AM05 run on Sc2RuPd in P4/mmm, tetragonal finished: V/N = 16.6 Å³ per atom
LDA run on V4CrFe in P4/mmm, tetragonal, +2% (001) biaxial strain finished: calculated energy band gap = 0.00 eV
HSE06 run on Al3Ge in Fm-3m, cubic finished: calculated energy band gap = 0.00 eV
HSE12 run on SrAl2S4 (strontium thioaluminate) in Cccm, orthorhombic, constrained to the SrAl2Se4 lattice finished: calculated Eg (direct) = 4.765 eV